Task: estimate the LDA result for a neutral In vacancy (site 4 of 4) in In4Se3S [P3m1] (32-atom cell) (remark: doubtful).
Answer: cell spin magnetic moment 0.496 Bohr magnetons and highest spin moment of any atom 0.084 Bohr magnetons

Q: What does HSE06 give for Si_Tl in TlNaCs₂F₆ [Fm3̄m, #225] (1 out of 4) (remark: doubtful)?
A: The cell spin magnetic moment is 0.000 Bohr magnetons and the highest spin moment of any atom is 0.000 Bohr magnetons.